Simulation summary

Calculations on the (0 1 0) surface plane of BeBi2S4 [P21/c] with DFT-r2SCAN yield a surface energy per unit area of 0.25 J/m^2.
With DFT-PBEsol, we obtain for the (201) surface of ZrRuB [Pmma] a surface energy per unit area of 2.93 J/m^2.
With DFT-r2SCAN, we obtain for the (2-1-12) surface plane of BiGeTaO6 [P312] a surface energy per unit area of 0.81 J/m^2.
With r2SCAN+rVV10, we obtain for the (1 1 1) surface plane of Ir2Os [P4/mmm] a surface energy per unit area of 3.61 J/m^2.
Calculations on the (1 1 0) surface plane of PtCu6O8 [Immm] with DFT-r2SCAN yield a surface energy per unit area of 1.20 J/m^2.
Calculations on the (0001) surface of CuSc2Hf2N5 [R-3m] with DFT-r2SCAN yield a surface energy per unit area of 1.42 J/m^2.
With r2SCAN+U, we obtain for the (0001) surface plane of NiThB2O6 [R-3] a surface energy per unit area of 1.02 J/m^2.
Calculations on the (1 0 1) surface plane of Pd3IrNi4 [P4/mmm] with DFT-r2SCAN yield a surface energy per unit area of 2.02 J/m^2.
Calculations on the (1 0 -1) surface plane of Al3CoO6 [P2] (without spin polarization) with DFT-r2SCAN yield a surface energy per unit area of 1.97 J/m^2.
Calculations on the (10-10) surface plane of Na3As [P63/mmc] with r2SCAN+rVV10 (remark: may be polar) yield a surface energy per unit area of 0.72 J/m^2.
With DFT-r2SCAN, we obtain for the (0 0 1) surface plane of Ta20C19 [C2/m] a surface energy per unit area of 1.63 J/m^2.
Calculations on the (221) surface of MgTaCoOs [F-43m] with DFT-r2SCAN yield a surface energy per unit area of 2.57 J/m^2.
With r2SCAN+rVV10, we obtain for the (1 0 0) surface plane of HgPb7Cs8Br24 [P-1] a surface energy per unit area of 0.22 J/m^2.
With DFT-r2SCAN, we obtain for the (0 0 1) surface plane of MoHfN3 [Cmcm] a surface energy per unit area of 1.27 J/m^2.
With DFT-r2SCAN, we obtain for the (0 0 1) surface plane of Au2FeMn2 [I4/mmm] a surface energy per unit area of 1.21 J/m^2.
With DFT-r2SCAN, we obtain for the (110) surface of MgBeS2 [I-42d] a surface energy per unit area of 0.64 J/m^2.
With DFT-r2SCAN, we obtain for the (1 0 1) surface plane of Re4NbTa3 [I4/mmm] a surface energy per unit area of 3.67 J/m^2.
With DFT-r2SCAN, we obtain for the (1 1 0) surface plane of BeLa2GeO6 [Fm-3m] a surface energy per unit area of 1.20 J/m^2.
Calculations on the (0 1 -1) surface plane of Rh7Ta4Hf2Sb6As [P1] with DFT-r2SCAN (remark: may be polar) yield a surface energy per unit area of 1.78 J/m^2.
With DFT-r2SCAN, we obtain for the (1 0 0) surface plane of CoFeTaTiAs2 [Pmn21] (without spin polarization) a surface energy per unit area of 2.32 J/m^2.
Calculations on the (211) surface of RbBa7Sc4Nb4O24 [P-43m] with DFT-r2SCAN yield a surface energy per unit area of 1.30 J/m^2.
With r2SCAN+rVV10, we obtain for the (1 0 0) surface plane of AlBiBa2SeS4 [Pnma] a surface energy per unit area of 0.53 J/m^2.
With DFT-r2SCAN, we obtain for the (1 0 4) surface plane of Ir3Ni2La [Amm2] (without spin polarization) a surface energy per unit area of 1.94 J/m^2.
Calculations on the (310) surface of Zr5Pt2In4 [Pbam] with DFT-r2SCAN yield a surface energy per unit area of 1.47 J/m^2.
Calculations on the (10-17) surface plane of Sc2GeSe [R-3m] with DFT-r2SCAN yield a surface energy per unit area of 0.92 J/m^2.
Calculations on the (0001) surface plane of Hf3C2As2 [R-3m] with DFT-PBEsol yield a surface energy per unit area of 0.29 J/m^2.
Calculations on the (100) surface of ZrNbGaGe3 [C2] with DFT-r2SCAN yield a surface energy per unit area of 1.50 J/m^2.
Calculations on the (0 3 1) surface plane of Au7Hf2Y [Pmmn] with DFT-r2SCAN yield a surface energy per unit area of 1.27 J/m^2.
With DFT-PBEsol, we obtain for the (10-14) surface of Y2C [R-3m] a surface energy per unit area of 1.00 J/m^2.
Calculations on the (0 1 0) surface plane of Sn3CoMn2 [Cmmm] with DFT-r2SCAN yield a surface energy per unit area of 0.99 J/m^2.
With DFT-r2SCAN, we obtain for the (0 1 0) surface plane of Mn7Cr2Si2B9 [Cmcm] a surface energy per unit area of 1.83 J/m^2.
With DFT-r2SCAN, we obtain for the (130) surface of NaSrBO3 [P21/c] a surface energy per unit area of 0.85 J/m^2.